First-principles data

Calculations on (SF3)(BF4) [P2_13] (element: S) with BSE on r2SCAN yield a depth of the S K edge's first peak under the conduction band by the Bethe-Salpeter equation of 8.2 eV and a linear dichroism of the S K edge of 0.00 Mb.